First-principles data

Task: estimate the r2SCAN on r2SCAN+rVV10 geometries result for intact adsorbed benzene on bare Ru(0001) (coverage 0.99 per nm²).
Answer: work function of the adsorbate-covered surface 4.04 eV